Compound & Symmetry & Case & Functional & Remark & Result \\
\hline
W adatom on a free-standing 1H-MoTe2 monolayer with a V_Te2 column vacancy (top and bottom Te of the same column missing) & - & - & r²SCAN+rVV10 & not checked against measurements; the top is a crossing of two electronic states; leaving the opening costs more & energy barrier for passing through the monolayer from the landing site 0.95 eV \\
InGaZnO4 & P2/m, no. 10 & gallium-site gold, Ga and Zn ordered in rows, charge +1, spin 1/2, about Cs symmetry, nucleus: O with 2 Ga at 1.90 Å and 1 Zn at 2.02 Å, 2.64 Å from the atom with the most spin, mean of 2 alike & HSE06 & - & smallest-magnitude principal value of the ¹⁷O hyperfine tensor 1.14 MHz; principal component of A(¹⁷O) with the second-largest magnitude 1.37 MHz; ¹⁷O principal hyperfine coupling constant (largest in magnitude) -9.84 MHz; A_iso^core(¹⁷O) 2.80 MHz \\
monoclinic (P21/c) ZrO2 with Al on 9.38% of the cation sites and V on 9.38% of the cation sites & - & stress-free, one quasi-random Zr26Al3V3O64 cell & r²SCAN+rVV10 & - & mean Born charge of aluminum 3.32 e; mean Born charge of zirconium 5.35 e; mean Born charge of vanadium 5.40 e; mean Born charge of oxygen -2.58 e \\
Ir & Fm-3m, no. 225 & free-standing (111) nanofilm (thickness 1.11 nm), thickness: 5 atomic layers, adsorbate: H (ordered, top side only), coverage: 7.8 atoms/nm² & r²SCAN & not checked against measurements & adsorption energy per H atom relative to ½ H2 (negative = bound, no ZPE) -0.55 eV \\
SiMe3(NHSiMe3) adsorbed on hydroxylated α-Al2O3(0001), with 15.3 bridging OH per nm² & - & molecularly adsorbed at 0.73 per nm² & r²SCAN+rVV10 & not checked against measurements & energy of adsorption, negative when adsorption is favorable -0.80 eV \\
two-atom system of uncharged Ne and Zn in free space & - & lowest electronic state found, relative to the separated-atom limit & scalar-relativistic LDA & not checked against measurements & interaction potential at an internuclear distance of 0.45 Å 802.9 eV; interaction potential at an internuclear distance of 0.5 Å 586.4 eV; interaction potential at an internuclear distance of 0.6 Å 333.8 eV; interaction potential at an internuclear distance of 0.7 Å 202.5 eV; interaction potential at an internuclear distance of 0.8 Å 126.2 eV; interaction potential at an internuclear distance of 0.9 Å 76.83 eV \\
gaseous La(iPr-fmd)⁻ & - & doublet, anion of: (N,N'-diisopropylformamidinato)lanthanum & ωB97X-D3(BJ) & - & q_Hirshfeld(La) -0.48 e; Hirshfeld charge on the N,N'-diisopropylformamidinato ligand -0.52 e; Hirshfeld spin population on the La atom 0.86; Hirshfeld spin population on the N,N'-diisopropylformamidinato ligand 0.14 \\
gaseous Sn(NMe2)3 & - & - & ωB97M-V//PBE0-D3(BJ) & - & spin multiplicity of the lowest-energy spin state 2 \\
Al(CH3)3* + RhCl(CO)2* → Al(CH3)3Cl* + Rh(CO)2* on Rh(111) & - & - & RPBE//rev-vdW-DF2 & only an estimate, as no saddle converged & E_TS − E_IS, with the reactants adsorbed separately as the initial state 0.95 eV \\
SiMe3F adsorbed on Si(100)-(2×1), with one H on each dimer atom & - & coverage 0.85 per nm², intact & ωB97M-V//r²SCAN+rVV10 & not checked against measurements & energy of adsorption, negative when adsorption is favorable -0.42 eV \\
two-atom system of uncharged Li and N in free space & - & spin treatment: unrestricted, state: lowest found & scalar-relativistic CCSD(T) & unlike r2SCAN's & number of unpaired electrons (n_α − n_β) at r = 1.1 Å 0.00 \\
c-In2O3 & - & indium-site phosphorus, indium site of C2 point symmetry, charge q = +2, scattering from mobile carriers omitted & r²SCAN + T-matrix and Boltzmann transport & this method missed its lab check on dopants that give free carriers; the defect's scattering is probably a little low & concentration of defects at which the phonon thermal conductivity at room temperature falls by 10% 1.2e+19 cm⁻³; concentration of defects at which the phonon thermal conductivity at room temperature falls by 50% 2.1e+20 cm⁻³ \\